Cs<sub>2</sub>MgCl<sub>4</sub> [I4/mmm, #139], (100) slab, 10.1 Å thick layer / TPSS / electron affinity: 1.2 eV